r2SCAN+rVV10 predicts that rhombohedral SrPuCl<sub>6</sub> (R-3) has an energy above hull of 42 meV/atom, a cohesive energy of 4.09 eV/atom, a density of 3.79 g/cm³ and a formation energy with spin-orbit coupling of -2.420 eV/atom.